Simulation summary

According to r²SCAN, Zr4BaSi2 (space group P4_2/mnm) (remark: the magnetic order is undecided) has a magnetic moment of 0.00 μB/atom. According to r²SCAN+rVV10, MnOCl (space group P2_1/m) has a magnetic moment of 0.00 μB/atom. At the r²SCAN level, PtZr3B3 (space group P1) (remark: the magnetic order is undecided) shows a magnetic moment of 0.01 μB/atom. According to HSE06+D3, CHPNF5 (space group Pnma) has a magnetic moment of 0.00 μB/atom. According to r²SCAN, Al3AgO5 (space group P2_1/m) has a magnetic moment of 0.00 μB/atom. According to r²SCAN+rVV10, Mg5Se3 (space group I4/mmm) has a magnetic moment of 0.00 μB/atom. At the r²SCAN level, ZnFe2Mn (space group P4/mmm) shows a magnetic moment of 2.21 μB/atom. At the r²SCAN level, Bi4Ni4Zr3 (space group P-43m) shows a magnetic moment of 0.00 μB/atom. At the r²SCAN level, Ba2Ge (space group P4/nmm) shows a magnetic moment of 0.00 μB/atom. At the r²SCAN level, Co2In2Si3 (space group P-3m1) shows a magnetic moment of 0.00 μB/atom. At the r²SCAN level, PdNi4Co4 (space group I4/mmm) shows a magnetic moment of 1.18 μB/atom. According to r²SCAN, In2CoLa6 (space group I4/mmm) has a magnetic moment of 0.00 μB/atom. At the r²SCAN level, Zn3Be2O5 (space group P21/c) shows a magnetic moment of 0.00 μB/atom. According to r²SCAN, Ru2YO6 (space group Pbcn) has a magnetic moment of 0.00 μB/atom. According to r²SCAN, Ba2Li2O3 (space group I4/mmm) has a magnetic moment of 0.00 μB/atom. According to r²SCAN, Mn2Pd (space group Pnma) has a magnetic moment of 0.07 μB/atom. According to r²SCAN, Ta2Zn2O7 (space group P-1) has a magnetic moment of 0.00 μB/atom. At the r²SCAN level, Ga2MgGeO6 (space group R-3m) shows a magnetic moment of 0.00 μB/atom. At the r²SCAN+rVV10 level, In2WO7 (space group P-1) shows a magnetic moment of 0.00 μB/atom. According to r²SCAN, Co7W6 (space group R-3m) (remark: the magnetic order is undecided) has a magnetic moment of 0.46 μB/atom. According to r²SCAN, CaLi4F6 (space group P4/mmm) has a magnetic moment of 0.00 μB/atom. At the r²SCAN+U level, V2Bi5O12 (space group C2) shows a magnetic moment of 0.00 μB/atom. At the r²SCAN level, Be8MgC3N2 (space group P-3m1) shows a magnetic moment of 0.00 μB/atom. According to r²SCAN, B2 AlNi has a magnetic moment of 0.00 μB/atom.